Computed values

rhombohedral Zn3GeO4 [R3m, No. 160]; hybrid DFT (HSE06); calculated bandgap 1.3 eV
orthorhombic CuAl4 [Immm, No. 71], (001) facet, film thickness 21.1 Å; PET-MAD-S 1.6 (machine-learned potential); surface formation energy 1.2 J/m^2
monoclinic Ge2STe [Cm, No. 8], (010) facet, film thickness 4.0 Å; PET-OMat-S (machine-learned potential); surface formation energy 0.2 J/m^2
monoclinic MnP2SnS6 [C2, No. 5]; rev-vdW-DF2; formation enthalpy -0.4 eV/atom
monoclinic Zr3Ti2C5 [C2/m, No. 12], (010) facet, film thickness 4.6 Å; DFT (PBE); avg. NN distance rNN 2.146 Å; slab thickness between the outermost nuclei 2.318 Å; min. internuclear distance 2.048 Å
hexagonal Mg3SeTe2 [P63mc, No. 186], (10-10) facet, film thickness 3.9 Å; HSE06@PBE; ionisation energy 6.2 eV
trigonal CuZnS2 [P3m1, No. 156], +2% biaxial strain in the (0001) plane; r2SCAN+SOC; electronic density of states near the Fermi level (within about 0.4 eV) 0.505 states/eV per atom
rock-salt ZnO [Fm-3m, No. 225], Cu atom occupying a Zn lattice site, 1 out of 16; DFT (r2SCAN); net spin magnetic moment per cell 1 μ_B; highest spin moment of any atom 0.635 μ_B
rhombohedral InAlZnO4 [R3m, No. 160], (11-20) facet, film thickness 8.2 Å; DFT (PBE); ionisation energy 6.1 eV
tetragonal ZrN [I4/mmm, No. 139], vanadium atom occupying a Zr lattice site, (001)-oriented, in-plane biaxial strain of +3%, 1 of 16 sites doped; SevenNet-0 (machine-learned potential); energy of substitution 2.4 eV
WMo2AlN4 [Cm]; DFT (PBE); lowest optical phonon frequency at Γ (imaginary shown as negative) 101.6 1/cm
rhombohedral BiSbTe3 [R3m, No. 160], freestanding sheet, 2L; PBE+D3(BJ) (remark: doubtful); CBM depth below vacuum 4.4 eV